{"compound": "O vacancy near the interface of a-Al₂O₃ on In₂O₃(001) in the bixbyite (Ia-3) structure", "system": "4.8 Å into bixbyite In₂O₃ from interface 2, site bonded to 4 In", "method": "hybrid DFT (HSE06)", "remark": "one site in one model; not converged with the cell's size; this method missed its lab check", "vertical level above valence band of bixbyite In2O3 (charge +2 to +1) [eV]": 2.99, "E_relax after vertical transition (+2 → +1) [eV]": 0.55, "vertical level above valence band of bixbyite In2O3 (charge +1 to +2) [eV]": 1.56, "E_relax after vertical transition (+1 → +2) [eV]": 0.88, "configuration-coordinate difference ΔQ between the +2 and +1 charge states [amu^½ Å]": 3.6}